Simulation summary

Sn substituting for Ni at the (110) twin boundary in MnP-type NiSi, one solute atom per 0.68 nm² | DFT (PBEsol) (remark: not checked against measurements; the fracture surfaces are metastable) | Δ(2γ_int) per solute atom in the Rice-Wang model, solute at its most stable site on either fracture surface (negative = embrittling) -3.89 eV
Ag in place of one Si atom 4.4 Å below the Si-terminated tetragonal WSi2(112) surface | BEEF-vdW on rescaled rev-vdW-DF2 geometries (remark: the same calculation in rev-vdW-DF2 missed its lab check on pure metals) | reaction energy ΔE for host + Ag(s) → Ag-substituted host + Si(s) 3.16 eV